{"compound": "SnGe", "space_group": "P3m1, No. 156", "system": "+2% equibiaxial strain in (0001)", "method": "PET-OMAD-S (machine-learned potential)", "average volume per atom [Å³/atom]": 29.5}
{"compound": "PdTa2S5", "system": "free-standing 2D crystal, lattice parameters set to PdTa2Se5 values", "method": "DFT (LDA)", "CBM depth below vacuum [eV]": 5.65}
{"compound": "ZrTi3O8", "space_group": "P1, No. 1", "system": "-0.5% equibiaxial strain in (001)", "method": "DFT (PBE)", "electron effective mass [m₀]": 0.74}
{"compound": "Li2CuSn", "space_group": "F-43m", "method": "DFT (PBEsol)", "DOS near E_F (about ±0.2 eV) [states/eV per atom]": 0.254, "average Fermi velocity [10⁵ m/s]": 10.05}